formula & space group & theory & real dielectric function ε_1(633 nm) & imaginary relative permittivity (2nk) at 633 nm \\
\hline
YMg4Pd2 & P4_2/mnm & r²SCAN & -10 & 11 \\
CaY3S4 & I4/mmm & r²SCAN & -4.9 & 1.2 \\
La2ScZrO & P4/mmm & r²SCAN & -7.2 & 18 \\
La2YMg3 & P4/mmm & r²SCAN & -8.4 & 18 \\
Co2Ta9S6 & P-62m & r²SCAN & 6.7 & 20 \\
GdCu4Au & F-43m & r²SCAN & 8.5 & 16 \\
LaMgZr2 & P4mm & r²SCAN & -10 & 24 \\
Sc5IrAu4 & P4/mmm & r²SCAN & -3.6 & 6.0 \\
Ba2Sn3Sb & Fmmm & r²SCAN & 2.3 & 15 \\
Ca2PtCu2 & Immm & r²SCAN & -4.6 & 9.1 \\
ZrPdCuIn & F-43m & r²SCAN & -0.48 & 14 \\
Zr2GaTe & Cmcm & r2SCAN+rVV10 & 5.2 & 14 \\
SrRhAgGe & P4/nmm & r²SCAN & -4.6 & 13 \\
Mg6Cu16Si7-type Zr6Ni16Ge7 & - & r²SCAN & -0.86 & 24 \\
BaNiSb2 & Fmm2 & r2SCAN+rVV10 & -3.3 & 13 \\
VNi4Cu3 & I4/mmm & r²SCAN & -16 & 31 \\
LaMoN3 & P4mm & r²SCAN & 11 & 3.4 \\
WMo2Te4S2 & P3m1 & r2SCAN+rVV10 & 15 & 15 \\
SrCa2Al6 & P6/mmm & r²SCAN & -4.5 & 20 \\
Ca2Rh3P2 & C2/m & r²SCAN & -0.58 & 13 \\
La3Ag2Sn4 & C2/m & r²SCAN & 1.8 & 19 \\
CaAg4ZnGa2 & R-3m & r²SCAN & -14 & 14 \\
ScHfAu2Ga2 & P-6m2 & r²SCAN & 3.4 & 24 \\
Mg3Pt3CuZn2 & P-62m & r²SCAN & -8.4 & 14 \\